Formula, Theory, Remark, Shortest Rh-Rh contact [Å]
"Σ9 CSL boundary in fcc Rh (asymmetric tilt, (5 5 11)/(1 1 13) planes, [1-10] axis)", r²SCAN, may depend on the cell's size, 2.48